DFT results

[r2SCAN+SOC] YbCdSn (space group P-62m, #189), n-type carriers (remark: The undoped crystal's own electrons and holes change the coefficient by 10 μV/K or more up to 10²⁰ per cm³ at 300 K, up to 10²¹ at 600 K and up to 10²¹ at 900 K, and the second set's often at heavier doping and lower temperature too. Those values hang on the overlap, and on giving electrons and holes the same relaxation time. r2SCAN can close a real gap): peak thermoelectric power factor per relaxation time at 300 K = 58 ×10¹⁰ W/(m K² s), peak thermoelectric power factor per relaxation time at 600 K = 96 ×10¹⁰ W/(m K² s), peak thermoelectric power factor per relaxation time at 900 K = 97 ×10¹⁰ W/(m K² s)
[r2SCAN+SOC] AgCuGa₂Te₂Se₂ (space group C2, #5) (remark: The undoped crystal's own electrons and holes change the coefficient by 10 μV/K or more up to 10¹⁸ per cm³ at 600 K and up to 10¹⁹ at 900 K, and the second set's often at heavier doping and lower temperature too. Those values, of which some even have their sign reversed, hang on the gap, and on giving electrons and holes the same relaxation time. r2SCAN usually makes a gap too narrow. HSE06 gives these bands a gap of 1.07 eV): σ/τ at zero doping and T = 300 K = 5e-05 ×10¹⁸ per Ω m s, σ/τ at zero doping and T = 600 K = 0.021 ×10¹⁸ per Ω m s, σ/τ at zero doping and T = 900 K = 0.21 ×10¹⁸ per Ω m s
[DFT (r2SCAN)] BaCuGaF6 (space group C2) (remark: has imaginary modes; without LO-TO splitting): highest optical phonon frequency at Γ = 537 cm⁻¹
[HSE06+SOC] Na₅P₃O₁₀ (sodium tripolyphosphate) (space group C2/c, #15), n-type carriers: absolute Seebeck coefficient S(T = 300 K) at doping level N = 1e+18 cm⁻³ = -407 uV/K, absolute Seebeck coefficient S(T = 300 K) at doping level N = 1e+19 cm⁻³ = -216 uV/K, absolute Seebeck coefficient S(T = 300 K) at doping level N = 1e+20 cm⁻³ = -70 uV/K
[r2SCAN+U] LaNiB₃O₇ (space group Cmme, #67) (remark: without LO-TO splitting): highest optical phonon frequency at Γ = 1169 cm⁻¹
[PBEsol+SOC] Nb₂W₃Mo₂ (space group R-3m, #166): temperature coefficient of resistance (TCR) at 300 K = 0.38 % per K, volume resistivity at 77 K = 0.65 μΩ cm, 300 K resistivity of a 8 nm line along the most conductive of the three axes = 15 μΩ cm, 300 K current-weighted mean free path of conduction electrons = 18 nm, Drude scattering time τ at 300 K = 20 fs, electronic thermal conductivity κ_e at 300 K estimated using the Wiedemann-Franz law = 130 W/mK
[r2SCAN+rVV10] Ba₂YScS₅ (space group Cmc2₁, #36), 300 K: lattice thermal conductivity along the a axis = 3.2 W/mK, lattice thermal conductivity along the b axis = 2.0 W/mK, lattice thermal conductivity κ_l in the c direction = 1.5 W/mK
[HSE06+SOC] α-quartz beryllium fluoride, hole transport (remark: The holes are so heavy that they may hop rather than move in bands, which the calculation assumes): peak thermoelectric power factor per relaxation time at 300 K = 16 ×10¹⁰ W/(m K² s), peak thermoelectric power factor per relaxation time at 600 K = 16 ×10¹⁰ W/(m K² s), peak thermoelectric power factor per relaxation time at 900 K = 15 ×10¹⁰ W/(m K² s)